DFT results

## F-43m InP(111)B on P-3m1 CaCd2P2(0001)
r²SCAN+rVV10 with HSE06 band edges results
valence band discontinuity ΔEv (positive if higher in InP): -0.805 eV
conduction band discontinuity ΔEc (positive if higher in InP): -1.04 eV

## tetragonal GeO2(110)/cubic C(110) heterointerface
r²SCAN+rVV10 with HSE06 band edges results
valence band discontinuity ΔEv (positive if higher in GeO2): -1.44 eV
conduction band discontinuity ΔEc (positive if higher in GeO2): -2.99 eV

## Sr3As4(110)/NaBr(100) heterointerface
r²SCAN+rVV10 with HSE06 band edges results
valence band discontinuity ΔEv (positive if higher in Sr3As4): 3.61 eV
conduction band discontinuity ΔEc (positive if higher in Sr3As4): -0.601 eV

## F-43m GaSb(111)A on P6322 BaAl2O4(0001)
r²SCAN+rVV10 with HSE06 band edges results
valence band discontinuity ΔEv (positive if higher in GaSb): 4.37 eV
conduction band discontinuity ΔEc (positive if higher in GaSb): -0.646 eV

## Mg3NF3(100)/cubic GeTe(100) heterointerface
r²SCAN+rVV10 with HSE06 band edges results
valence band discontinuity ΔEv (positive if higher in Mg3NF3): -4.00 eV
conduction band discontinuity ΔEc (positive if higher in Mg3NF3): 1.20 eV

## Nd2O3(01-11)/trigonal SiO2(10-10) heterointerface
r²SCAN+rVV10 with HSE06 band edges results
remark: 4f levels left out
valence band discontinuity ΔEv (positive if higher in Nd2O3): 1.45 eV
conduction band discontinuity ΔEc (positive if higher in Nd2O3): -1.14 eV

## HfS3(001)/Ge2Sb2Te5(0001) heterointerface
r²SCAN+rVV10 with HSE06 band edges results
valence band discontinuity ΔEv (positive if higher in HfS3): -1.95 eV
conduction band discontinuity ΔEc (positive if higher in HfS3): -0.349 eV

## MgSb2O6(001)/BaS(100) heterointerface, lattice match 2
r²SCAN+rVV10 with HSE06 band edges results
valence band discontinuity ΔEv (positive if higher in MgSb2O6): -0.511 eV
conduction band discontinuity ΔEc (positive if higher in MgSb2O6): -0.303 eV

## Si(111)/K3P(10-10) heterointerface
r²SCAN+rVV10 with HSE06 band edges results
valence band discontinuity ΔEv (positive if higher in Si): 0.0323 eV
conduction band discontinuity ΔEc (positive if higher in Si): 0.275 eV

## P-4m2 HgCdTe2(001) [zincblende (100)] on P3121 Te(10-10)
r²SCAN+rVV10 with HSE06 band edges results
valence band discontinuity ΔEv (positive if higher in HgCdTe2): -0.134 eV
conduction band discontinuity ΔEc (positive if higher in HgCdTe2): -0.113 eV

## F-43m NdPdBi(110) on F-43m ZnS(110)
r²SCAN+rVV10 with HSE06 band edges results
remark: 4f levels left out
valence band discontinuity ΔEv (positive if higher in NdPdBi): 2.31 eV
conduction band discontinuity ΔEc (positive if higher in NdPdBi): -0.883 eV

## Fm-3m MgS(100) on Fm-3m ZrO2(110), fit 2
r²SCAN+rVV10 with HSE06 band edges results
valence band discontinuity ΔEv (positive if higher in MgS): 1.57 eV
conduction band discontinuity ΔEc (positive if higher in MgS): 0.411 eV

## Ag3PO4(100)/SiSe2(010) heterointerface
r²SCAN+rVV10 with HSE06 band edges results
valence band discontinuity ΔEv (positive if higher in Ag3PO4): 0.524 eV
conduction band discontinuity ΔEc (positive if higher in Ag3PO4): -0.364 eV

## R-3m NaTmS2(0001) on P63/mmc YCuO2(10-10)
r²SCAN+rVV10 with HSE06 band edges results
remark: 4f levels left out
valence band discontinuity ΔEv (positive if higher in NaTmS2): 1.55 eV
conduction band discontinuity ΔEc (positive if higher in NaTmS2): 0.788 eV

## cubic HfO2(111)/ZnO(10-10) heterointerface
r²SCAN+rVV10 with HSE06 band edges results
valence band discontinuity ΔEv (positive if higher in HfO2): -0.243 eV
conduction band discontinuity ΔEc (positive if higher in HfO2): 2.67 eV
experimental value: the interface of ZnO with HfO2: conduction band offset = 2.29 eV (HfO2's edge is the higher)

## V2MoO8(010)/TiO2(112) [I41/amd] heterointerface
r²SCAN+rVV10 with HSE06 band edges results
valence band discontinuity ΔEv (positive if higher in V2MoO8): 0.572 eV
conduction band discontinuity ΔEc (positive if higher in V2MoO8): -1.07 eV